Formula; System; Functional; Result
gaseous Ti(C5Me5)F3; -; PBE0-D3(BJ); "shortest Ti-C distance (centre to ligand) 2.336 Å; longest Ti-C distance (centre to ligand) 2.352 Å; Ti-F distance (centre to ligand) 1.784 Å; intrinsic atomic orbital charge on the central Ti 1.62 e; Bader charge on the central Ti 2.25 e"
gaseous TiCpBr2; name: dibromo(cyclopentadienyl)titanium; ωB97X-D3(BJ); "shortest Ti-C distance (center to ligand) 2.306 Å; longest Ti-C distance (center to ligand) 2.337 Å; Ti-Br distance (center to ligand) 2.378 Å; Br-Ti-Br angle 115 degrees; smallest Br-Ti-Cp angle 121 degrees; largest Br-Ti-Cp angle 124 degrees"
gaseous TiCpH(NMe2)2; -; PBE0-D3(BJ); "shortest Ti-C distance (centre to ligand) 2.349 Å; longest Ti-C distance (centre to ligand) 2.393 Å; Ti-H distance (centre to ligand) 1.713 Å; shortest Ti-N distance (centre to ligand) 1.883 Å; longest Ti-N distance (centre to ligand) 1.907 Å; intrinsic atomic orbital charge on the central Ti 1.18 e"